Task: estimate the DFT-r2SCAN result for Pd2Ta(001) (Cmcm).
Answer: work function 4.77 eV

Q: What does DFT-r2SCAN give for ternary skutterudite Rh2Ge3Se3(0001)?
A: The surface energy is 0.91 J/m².

Task: estimate the r2SCAN+rVV10 result for Y2C2Te (I41/amd).
Answer: volume 19.7 Å³ per atom

Q: What does DFT-r2SCAN give for Ta3Ac3N8 (P4/mbm)?
A: The energy of formation is -1.55 eV per atom.

Task: estimate the DFT-r2SCAN result for Sc2Ba2O5 (Pbam).
Answer: net moment 0.00 μB per atom

Q: What does an optimally tuned hybrid with spin-orbit coupling give for yttrium oxyorthogermanate (C2/c)?
A: The calculated band gap is 6.88 eV.

Task: estimate the DFT-r2SCAN result for Al9Ir2 (P21/c).
Answer: density 5.87 g/cm³, energy above competing phases -9 meV/atom, cohesive energy 4.78 eV/atom and states at Fermi level 0.20 per eV per atom

Task: estimate the r2SCAN+rVV10 result for Cu at an interstitial site (Cu(i)) in Hf2InLiS6 (I41/amd) (remark: may include the filling of a band).
Answer: binding energy of one added Cu atom -0.06 eV

Task: estimate the DFT-r2SCAN result for GaCu2Pd5 (P4/mmm).
Answer: calculated band gap 0.00 eV

Q: What does HSE06+D3 give for a neutral S vacancy (V(S)) in In7Bi4TlS18 (Pm) (S-rich)?
A: The defect formation energy is 0.78 eV.

Task: estimate the r2SCAN+rVV10 result for MgSrTe2 (Pnma).
Answer: energy of formation -1.46 eV per atom

Task: estimate the DFT-r2SCAN result for a neutral Mn vacancy in MnRu3Ga4 (R-3m) (Mn-rich).
Answer: defect formation energy 0.87 eV

Task: estimate the DFT-r2SCAN result for CaIrO3 (P21/c).
Answer: density 8.20 g/cm³, energy above competing phases 47 meV/atom and cohesive energy 5.40 eV/atom

Task: estimate the DFT-r2SCAN result for Os5MnHf6 (Immm).
Answer: shear modulus 121 GPa and Young's modulus 307 GPa

Task: estimate the DFT-r2SCAN result for Sm2GeSb(111) (Cmcm).
Answer: work function 3.71 eV

Q: What does DFT-r2SCAN give for Lu4Rb3CsO8 (R-3m)?
A: The density is 7.60 g/cm³, the energy above competing phases is 8 meV/atom and the cohesive energy is 5.61 eV/atom.